Calculations on a (110) film of CdO (about 11 Å thick, with Zn for the outermost Cd) with DFT (PBEsol) yield an ionization potential of 5.77 eV.